| formula | space group | method | result |
|---|---|---|---|
| Co2Pt2Fe3Mn | Pmmm, No. 47 | PBEsol | density ρ 12.28 g/cm3; mean nearest-neighbour (NN) spacing 2.530 Å; a-axis lattice constant 3.615 Å; lattice constant b 3.697 Å; lattice constant c 7.394 Å; mean distance d_avg of the 12 nearest atoms from the Co site 2.552 Å |
| KSbO2 | R-3m | PBEsol | density ρ 4.893 g/cm3; mean nearest-neighbour (NN) spacing 2.462 Å; a-axis lattice constant 3.502 Å; lattice constant c 18.48 Å; mean distance d_avg of the 6 nearest atoms from the Sb site 2.370 Å |